First-principles data

At the r2SCAN meta-GGA level, Ti4MoN4 [I4/m] shows a minimum eigenvalue of the electron-phonon resistivity tensor ρe-ph at 300 K of 25.05 micro-ohm cm. At the r2SCAN meta-GGA level, Sr2CaSi2N2 [P21/m] shows a minimum eigenvalue of the electron-phonon resistivity tensor ρe-ph at 300 K of 11.27 micro-ohm cm.